First-principles data

When SiH3OC(CH3)(CHC(CH3)(O)) adsorbed on Mo(111) is calculated with rev-vdW-DF2 (remark: a lower, chelated state may have been missed), the O–Si bond length in the adsorbate is 1.76 Å and the longest intra-adsorbate Si-H bond length is 1.81 Å.
We ran rev-vdW-DF2 on SiH2OC(CH3)(CHC(CH3)(O)) adsorbed on Sc/Si-terminated ScSi(010) (axes c < a < b) (remark: the program warned about an electronic state) and found that its O–Si bond length in the adsorbate is 1.77 Å and its longest intra-adsorbate Si-H bond length is 1.60 Å.
When SiH2OC(CH3)(CHC(CH3)(O)) on NiSi(111), mixed Ni/Si termination is calculated with rev-vdW-DF2, the O–Si bond length in the adsorbate is 1.69 Å and the longest intra-adsorbate Si-H bond length is 1.51 Å.
We ran rev-vdW-DF2 on SiOC(CH3)(CHC(CH3)(O))/IrSi(011) (Si-terminated, cell axes b < a < c) and found that its O–Si bond length in the adsorbate is 1.63 Å.